Calculated properties

At the r2SCAN level, an O atom (neighbours Zn at 1.97 Å (which has 4 O), Zn at 2.04 Å (3 O), Zn at 2.07 Å (4 O), In at 2.13 Å (5 O); 2.78 Å from the defect) at an O vacancy (charge 0; the missing O was bonded to 1 Ga and 2 Zn; nearest metals Zn at 1.6 Å, Ga at 1.7 Å, Zn at 1.8 Å, Zn at 2.7 Å and Zn at 3.3 Å) in a-InGaZnO4 (remark: such values missed their lab check; a learned potential made the glass) shows a ¹⁷O C_Q of -2.20 MHz and a η_Q of 0.75.